{"formula": "NaCl-type TlBr", "xc": "r²SCAN", "mass density [g/cm³]": 6.32, "decomposition energy ΔE_d (compound minus competing phases) [meV atom⁻¹]": -179, "cohesive energy of the solid [eV atom⁻¹]": 2.68, "expt.": "TlBr (CsCl type, Pm-3m): cohesive energy 111.5 kcal/mol; TlBr (cubic, Pm-3m): density 7.557 g/cm³ (290.3 K)"}
{"formula": "Rb3KBa2Cu2", "sg": "P3m1", "xc": "r²SCAN", "mass density [g/cm³]": 2.48, "decomposition energy ΔE_d (compound minus competing phases) [meV atom⁻¹]": 27, "cohesive energy of the solid [eV atom⁻¹]": 1.86, "DOS at E_F [per eV per atom]": 0.80}